First-principles data

## polar o-Hf<sub>0.5</sub>Zr<sub>0.5</sub>O<sub>2</sub> co-doped on the cation sublattice with Al (12.5%) and W (6.25%), unstressed, disorder represented by a single Hf<sub>13</sub>Zr<sub>13</sub>Al<sub>4</sub>W<sub>2</sub>O<sub>64</sub> quasirandom cell
r2SCAN+rVV10 results
mean Born effective charge on Al atoms: 3.46 e
mean Born effective charge on Hf atoms: 5.23 e
mean Born effective charge on Zr atoms: 5.30 e
mean Born effective charge on W atoms: 6.65 e
mean Born effective charge on O atoms: -2.56 e

## AlN (wurtzite), Hf content 6.25% of cation sites, compensating cation vacancies 2.08% of cation sites, (0001)-oriented film at +3% biaxial strain, single Al<sub>44</sub>Hf<sub>3</sub>N<sub>48</sub> special quasirandom structure
r2SCAN+rVV10 results
(Z*<sub>11</sub> + Z*<sub>22</sub>)/2 of Al, mean, with axis 3 along c: 2.57 e
average Born effective charge of Al along the c axis: 2.76 e
(Z*<sub>11</sub> + Z*<sub>22</sub>)/2 of Hf, mean, with axis 3 along c: 3.43 e
average Born effective charge of Hf along the c axis: 4.16 e
(Z*<sub>11</sub> + Z*<sub>22</sub>)/2 of N, mean, with axis 3 along c: -2.57 e
average Born effective charge of N along the c axis: -2.79 e

## wurtzite AlN alloyed with In at 8.33% of the cation sites, unstressed, disorder represented by a single Al<sub>44</sub>In<sub>4</sub>N<sub>48</sub> quasirandom cell
r2SCAN+rVV10 results
(Z*<sub>11</sub> + Z*<sub>22</sub>)/2 of Al, mean, with axis 3 along c: 2.55 e
average Born effective charge of Al along the c axis: 2.69 e
(Z*<sub>11</sub> + Z*<sub>22</sub>)/2 of In, mean, with axis 3 along c: 2.61 e
average Born effective charge of In along the c axis: 2.82 e
(Z*<sub>11</sub> + Z*<sub>22</sub>)/2 of N, mean, with axis 3 along c: -2.55 e
average Born effective charge of N along the c axis: -2.70 e

## Ca and Ge co-doped wurtzite AlN (8.33% and 8.33% of cation sites, respectively), unstressed, disorder represented by a single Al<sub>40</sub>Ca<sub>4</sub>Ge<sub>4</sub>N<sub>48</sub> quasirandom cell
r2SCAN+rVV10 results
(Z*<sub>11</sub> + Z*<sub>22</sub>)/2 of Al, mean, with axis 3 along c: 2.55 e
average Born effective charge of Al along the c axis: 2.69 e
(Z*<sub>11</sub> + Z*<sub>22</sub>)/2 of Ca, mean, with axis 3 along c: 2.15 e
average Born effective charge of Ca along the c axis: 2.24 e
(Z*<sub>11</sub> + Z*<sub>22</sub>)/2 of Ge, mean, with axis 3 along c: 3.04 e
average Born effective charge of Ge along the c axis: 3.27 e